r2SCAN ΔSCF run on h-BN in P63/mmc, B on N's site next to interstitial H, at the measured lattice, charge +1, atom: B with 1 H at 1.29 Å, 2 N at 1.40 Å and 1 B at 1.84 Å, bonded to the defect's own B (remark: such values missed their lab check, which had only other elements; less sure, as charge may have moved towards the hole) finished: change in boron 1s binding energy from its perfect-crystal value = 1.44 eV, final-state contribution to the B 1s core-level shift relative to the perfect crystal = -0.65 eV
PBEsol ΔSCF on r2SCAN+rVV10 geometries run on clean GaAs(110) surface, B atom (bonded to 3 Cl, and to As of the surface) of intact adsorbed BCl3, coverage 0.74 per nm² (remark: not checked against measurements) finished: shift in B 1s core ionisation energy relative to boron attached to 3 Cl in BCl3 gas = -2.92 eV
PBEsol ΔSCF on r2SCAN geometries run on 4H-SiC in P63mc, B on Si's site next to vanadium (V, which isn't a vacancy) on Si's site, 4H polytype, charge 0, on the Si site with 4 C at 1.89 to 1.90 Å and the Si site with 4 C at 1.88 to 1.89 Å, atom: B with 4 C at 1.74 to 1.82 Å, part of the defect (remark: such values missed their lab check, which had only other elements) finished: B 1s XPS chemical shift vs. B on the Si site (q = -1) = 0.54 eV